First-principles data

| crystal | system | theory | remark | result |
|---|---|---|---|---|
| HNMe2 adsorbed on bare anatase TiO2(101) | molecularly adsorbed at 0.86 per nm² | r2SCAN+rVV10 | - | surface distortion energy 0.25 eV; adsorbate contribution to the deformation energy 0.04 eV; adsorbate-surface interaction energy relative to the deformed fragments -1.80 eV; Ec^nl contribution to E_ads -0.29 eV |
| surface reaction CH2CH(C)O_ads → CH2CHO_ads + C_ads over Mo(321) | - | harmonic transition-state theory on r2SCAN+rVV10//rev-vdW-DF2 | the same calculation in rev-vdW-DF2 missed its lab check on barriers | decadic logarithm of the forward rate coefficient in s⁻¹ at 200 °C 6.8; decadic logarithm of the forward rate coefficient in s⁻¹ at 300 °C 7.9; decadic logarithm of the forward rate coefficient in s⁻¹ at 400 °C 8.7; log10 of the backward rate constant in site⁻¹ s⁻¹ at 300 °C and unit coverages 6.3 |
| α-cristobalite SiO2(101) with 4.9 single silanols per nm² | band of the umbrella of CH3 bonded to O (mixed with the antisymmetric deformation of CH3 bonded to O; 3 modes per cell) at the reacting site after the step O-H* + Si(nPr)(OMe)3 → O-Si(nPr)(OMe)2* + MeOH, 1.6 nm² cell | r2SCAN+rVV10 | such values missed their lab check in r2SCAN+rVV10; the product may have lower forms | lowest harmonic normal-mode frequency within the band 1471 cm⁻¹; maximum harmonic wavenumber among the band's modes 1482 cm⁻¹ |
| amorphous In-Ga-Zn-O (In:Ga:Zn = 2:1:3) | O atom (bonded to 1 In, 1 Ga and 1 Zn; 2.94 Å from the defect) at an O vacancy holding one H (charge +1; as H on metal; the missing O was bonded to 1 In, 2 Ga and 1 Zn; nearest metals Ga at 1.8 Å, Zn at 2.0 Å, Ga at 2.3 Å, In at 2.6 Å and In at 3.3 Å) | HSE06 on r2SCAN geometries | such values missed their lab check; a learned potential made the glass; the sign means little, as η is near 1 | ¹⁷O QCC (C_Q) -4.71 MHz |
| β-silicon nitride | N vacancy next to interstitial H, defect charge -2, Cs point symmetry | RPBE at r2SCAN's lattice | - | H–Si bond length at the defect 1.548 Å |
| the third transition state in the aqueous cleavage of the Si-Si bond of SiH-Si across the dimer of a nine-atom cage cut from Si(100) and capped with H (a cluster model of silicon) by HF2⁻ | 3 further explicit waters, etchant at 1 mol/L, associative path; at this point: H transfer | ωB97M-V/SMD//B3LYP-D4 | - | q_IAO(central Si) 0.72 e; q_IAO(leaving Si) -0.21 e |
| clean Ru(0001) | reaction C6H13S* → C6H12 + SH* at a full inhibitor layer of hexanethiol (bound by HexSH → C6H13S* + ½ H2; 5.7 per nm²), A = 1.57 nm² per cell | transition-state theory on rev-vdW-DF2//r2SCAN+rVV10 | r2SCAN+rVV10 missed its lab check on layers' densities and losses; a lower path may exist; other bonds change too; the loss may only thin the layer; with estimated vibrations | log10 of the net rate per site in s⁻¹ at 150 °C, for this reaction in the absence of competing ones -5.4; log10 of the net rate per site in s⁻¹ at 250 °C, for this reaction in the absence of competing ones -1.8; log10 of the net rate per site in s⁻¹ at 350 °C, for this reaction in the absence of competing ones 0.6; log10 of the net rate per site in s⁻¹ at 450 °C, for this reaction in the absence of competing ones 2.3 |
| Cu-doped ferromagnetic Co(0001) (one Co site substituted, 1.9 Å below the surface) | - | r2SCAN+rVV10 on rescaled rev-vdW-DF2 geometries | the same calculation in rev-vdW-DF2 missed its lab check on pure metals | energy to replace one cobalt atom with copper, using solid copper and ferromagnetic solid cobalt as reservoirs 0.58 eV; ΔE_seg (this site minus the equivalent site at 4.0 Å depth) 0.10 eV |
| gaseous ZrMe3 | name: trimethylzirconium | ωB97M-V//ωB97X-D3(BJ) | - | Zr 4d character of the orbital vacated on vertical ionization 69 %; Zr 5s character of the orbital vacated on vertical ionization 24 %; hole-orbital weight outside the occupied free-atom shells (vertical ionization) 4 %; RMS radius of the orbital vacated by vertical ionization 1.6 Å |
| gas-phase dissociative electron attachment e⁻ + ZnMe(NHtBu) → ZnMe + NHtBu⁻ | - | B2GP-PLYP-D3(BJ)//ωB97X-D3(BJ) | not checked against measurements | Eth (thermochemical, 0 K) 2.66 eV |
| aqueous cleavage of the In-O bond of In(OH)2(H2O)-OSn(OH)3 (a cluster model of an oxide of In, Ga, Zn or Sn, such as IGZO or ITO) by OH⁻ | 3 extra explicit H2O, [etchant] = 1 M, hydrolysis pathway | ωB97M-V/C-PCM//B3LYP-D4 | this method missed its lab check; includes the metal's uptake of water; the metal may hold too few waters; forms with a further bridge, which can be much lower, were left out | ΔG(separated reactants → reactant complex) at 25 °C -153.9 kJ/mol; Gibbs free energy of activation for In–O bond cleavage at 25 °C relative to the separated reactants -107.0 kJ/mol; Gibbs free energy change from the separated reactants to the product complex at 25 °C -113.1 kJ/mol |
| a-HfO2 with an OH site density of 6.7 sites/nm² | reaction O-H* + Ru(EtCp)(NC4H4) → O-Ru(EtCp)* + pyrrole (Ru(EtCp)(NC4H4) = (ethylcyclopentadienyl)(pyrrolyl)ruthenium), surface cell area 1.19 nm², p = 10 Pa | transition-state theory on rev-vdW-DF2//r2SCAN+rVV10 | not checked against measurements; one patch of a glass that a learned potential made | Arrhenius desorption energy E_des of the gaseous product, T = 250 °C 0.54 eV; 250 °C desorption rate constant of the gaseous product, as log10(k/s⁻¹) 12.2 |
| amorphous oxide of Ga and Zn in the atomic ratio 1:5 | O atom (bonded to 1 Ga and 3 Zn at 1.91 to 2.12 Å), pristine, quenched model 2 | HSE06 on r2SCAN geometries | such values missed their lab check; a learned potential made the glass | ¹⁷O QCC (C_Q) 2.47 MHz |
| gas-phase reaction SeH(OEt) → SeH + OEt | - | PBE0-D3(BJ) | not checked against measurements | bond dissociation energy at 298 K (as an enthalpy) 201.1 kJ/mol; entropy of reaction at 298 K and 1 bar 155 J/(mol K) |
| 6-atom cobalt cluster on the (111) surface of copper | lowest-energy geometry found, no chemical reaction with the support | r2SCAN+rVV10 | this method missed its lab check | energy gain per atom on clustering of isolated adatoms (positive if clustering is favourable) 0.61 eV; detachment energy of one atom to an isolated adatom 0.89 eV; E_bind per atom, free-atom reference (positive = stable) 3.75 eV; energy cost of dividing into two surface-bound clusters with 4 and 2 atoms 1.40 eV; energy cost of dividing into two surface-bound clusters with 3 and 3 atoms 1.45 eV |
| amorphous In-Ga-Zn-O (In:Ga:Zn = 1:2:1) | O atom (bonded to 1 Ga and 3 Zn; 3.46 Å from the defect) at an O vacancy (charge 0; the missing O was bonded to 1 In, 2 Ga and 1 Zn; nearest metals In at 1.4 Å, Ga at 1.8 Å, Zn at 2.5 Å, Ga at 2.5 Å and Ga at 3.5 Å) | HSE06 on r2SCAN geometries | such values missed their lab check; a learned potential made the glass | ¹⁷O QCC (C_Q) -2.19 MHz |